Simulation summary

Experimentally, ScAuSn (MgAgAs type, F-43m) at ambient pressure has a = 6.419 Å. Calculations on half-Heusler ScAuSn (F-43m) (at 4 GPa) with HSE06 yield a lattice parameter a of 6.383 Å, a mass density of 9.211 g/cm³, an average distance from each atom to its closest neighbor of 2.764 Å, a minimum first-shell distance around Sn of 2.764 Å, a maximum first-shell Sn–neighbour separation r$_{max}$ of 2.764 Å and a volumetric strain of -3.573 %.
Calculations on In3Al2As2Sb3 (R3m) with r2SCAN yield a lattice parameter a of 4.386 Å, a c-axis lattice parameter of 54.13 Å, a mass density of 5.046 g/cm³ and an average distance from each atom to its closest neighbor of 2.653 Å.
Experimentally, unstrained CoGe2 (face-centered orthorhombic) has a density of 7.5 g/cm³. With r2SCAN, we obtain for CoGe$_{2}$ (No. 64) (-0.75% (001) biaxial strain) a lattice parameter a of 10.71 Å, a b-axis length of 5.561 Å, a c-axis lattice parameter of 5.633 Å, a mass density of 8.085 g/cm³, an average distance from each atom to its closest neighbor of 2.437 Å and a minimum first-shell distance around Ge of 2.432 Å.
With r2SCAN, we obtain for MgYScHfO6 (R3) (-1.2% biaxial strain in the (0001) plane) a lattice parameter a of 5.373 Å, a c-axis lattice parameter of 14.36 Å, a mass density of 6.004 g/cm³, an average distance from each atom to its closest neighbor of 2.055 Å, a minimum first-shell distance around Hf of 2.029 Å and a maximum first-shell Hf–neighbour separation r$_{max}$ of 2.151 Å.
Calculations on Pd5SnSe2 (I4/mmm) (-1.5% biaxial strain in the (001) plane) with r2SCAN+D3(BJ) yield a lattice parameter a of 3.920 Å, a c-axis lattice parameter of 18.35 Å, a mass density of 9.526 g/cm³, an average distance from each atom to its closest neighbor of 2.563 Å, a minimum first-shell distance around Pd of 2.494 Å and a maximum first-shell Pd–neighbour separation r$_{max}$ of 2.816 Å.
Calculations on MgPdGa (No. 187) with PBEsol yield a lattice parameter a of 4.349 Å, a c-axis lattice parameter of 2.959 Å, a mass density of 6.866 g/cm³ and an average distance from each atom to its closest neighbor of 2.646 Å.
Calculations on SiGe (No. 44) (-0.8% (001) biaxial strain) with r2SCAN yield a lattice parameter a of 3.887 Å, a b-axis length of 6.723 Å, a c-axis lattice parameter of 6.822 Å, a mass density of 3.752 g/cm³, an average distance from each atom to its closest neighbor of 2.368 Å and a minimum first-shell distance around Ge of 2.376 Å.
With r2SCAN, we obtain for Mg$_{2}$Hf$_{2}$AsP$_{3}$ (No. 6) a lattice parameter a of 6.519 Å, a b-axis length of 3.761 Å, a c-axis lattice parameter of 6.621 Å, a mass density of 6.208 g/cm³, an average distance from each atom to its closest neighbor of 2.646 Å and a β (conventional cell) of 109.1 degrees.